Simulation summary

4H-SiC (space group P6₃mc) with 1.56% of the C atoms replaced by Al (7.6×10²⁰ cm⁻³) (neutral dopant in a periodic supercell, hexagonal site with 4 Si neighbors, undoped r2SCAN lattice parameters, 3m site symmetry, without SOC) was studied in HSE06 on r²SCAN geometries (remark: not checked against measurements; another form is close in energy, and other methods may prefer it; one dopant per cell can't show mixed charge states), where its host-band free-carrier count per dopant equals 0.00. Within r²SCAN, ZnO (P63mc) with S on 2.78% of the O sites (1.2×10²¹ cm⁻³) (periodic array of neutral dopants, at the undoped r2SCAN lattice, no spin-orbit coupling) (remark: not checked against measurements) is found to have a host-band free-carrier count per dopant of 0.00. Within r²SCAN, silicon (space group Fd-3m) substitutionally doped with tin to 7.7×10²⁰ atoms/cm³ (1.56 atomic percent) (neutral dopants in a periodic supercell, undoped r2SCAN lattice parameters, without SOC) (remark: not checked against measurements) is found to have a host-band free-carrier count per dopant of 0.00. Within LAK on r²SCAN geometries, 4H-SiC (space group P6₃mc) with 1.56% of the Si atoms replaced by N (7.6×10²⁰ cm⁻³) (neutral dopant in a periodic supercell, quasi-cubic site with 4 C neighbors, undoped r2SCAN lattice parameters, Cs site symmetry, without SOC) (remark: not checked against measurements; another form is close in energy, and other methods may prefer it; one dopant per cell can't show mixed charge states) is found to have a host-band free-carrier count per dopant of 0.00. 3C-SiC (F-43m) with Sn on 1.56% of the Si sites (7.6×10²⁰ cm⁻³) (periodic array of neutral dopants, at the undoped r2SCAN lattice, no spin-orbit coupling) was studied in r²SCAN (remark: not checked against measurements), where its host-band free-carrier count per dopant equals 0.00. Within TASK on r²SCAN geometries, C-doped Si3Ge (P-4m2, 2.08% of Si sites substituted, 7.5×10²⁰ cm⁻³) (ordered alloy, periodic array of neutral dopants, site beside 4 Si, at the undoped r2SCAN lattice, site symmetry -42m, no spin-orbit coupling) (remark: not checked against measurements; another form is close in energy, and other methods may prefer it) is found to have a host-band free-carrier count per dopant of 0.00. the 3C polytype of SiC (F-43m) in which gallium substitutes for 1.56% of the carbon atoms (7.6×10²⁰ dopants per cm³) (neutral dopants in a periodic supercell, undoped r2SCAN lattice parameters, without SOC) was studied in r²SCAN (remark: not checked against measurements; one dopant per cell can't show mixed charge states), where its host-band free-carrier count per dopant equals 0.00. SiGe (F-43m) with Sn on 1.56% of the Ge sites (3.7×10²⁰ cm⁻³) (ordered alloy, periodic array of neutral dopants, at the undoped r2SCAN lattice, no spin-orbit coupling) was studied in HSE06 on r²SCAN geometries (remark: not checked against measurements), where its host-band free-carrier count per dopant equals 0.00, its computed intrinsic band gap of the host material equals 1.092 eV and its computed Eg between filled and empty bands (doped supercell, sampled k-points) equals 1.080 eV. Ge (Fd-3m) with Si on 0.781% of the Ge sites (3.4×10²⁰ cm⁻³) (periodic array of neutral dopants, at the undoped r2SCAN lattice, no spin-orbit coupling, conduction band edge taken at L) was studied in TASK on r²SCAN geometries (remark: not checked against measurements), where its host-band free-carrier count per dopant equals 0.00. Within HSE06 on r²SCAN geometries, ZnO (P63mc) with Ca on 2.78% of the Zn sites (1.2×10²¹ cm⁻³) (periodic array of neutral dopants, at the undoped r2SCAN lattice, no spin-orbit coupling) (remark: not checked against measurements) is found to have a host-band free-carrier count per dopant of 0.00, a computed intrinsic band gap of the host material of 2.514 eV and a computed Eg between filled and empty bands (doped supercell, sampled k-points) of 2.600 eV. Within TASK on r²SCAN geometries, silicon (space group Fd-3m) substitutionally doped with germanium to 7.7×10²⁰ atoms/cm³ (1.56 atomic percent) (neutral dopants in a periodic supercell, undoped r2SCAN lattice parameters, without SOC) (remark: not checked against measurements) is found to have a host-band free-carrier count per dopant of 0.00. heavily nitrogen-doped 3C-SiC (F-43m, doping concentration 1.8×10²¹ cm⁻³, 3.7% Si-site substitution) (periodically repeated neutral impurity with 3m point symmetry, at the pure host's r2SCAN lattice constants, SOC not included) was studied in HSE06 on r²SCAN geometries (remark: not checked against measurements; one dopant per cell can't show mixed charge states), where its host-band free-carrier count per dopant equals 0.00.